{"compound": "Cs2K2B10O17", "space_group": "C2/c", "method": "r²SCAN shifted to the HSE06 gap", "n (λ = 589 nm, E at 30° to a)": 1.52, "b-axis refractive index at 589 nm": 1.56, "refractive index (589 nm, 17° from c)": 1.58}
{"compound": "LiCaHg", "space_group": "Cmcm", "method": "r2SCAN", "average QTAIM atomic volume of Li [Å3]": 4.1, "average QTAIM atomic volume of Ca [Å3]": 16.9, "average QTAIM atomic volume of Hg [Å3]": 53.0}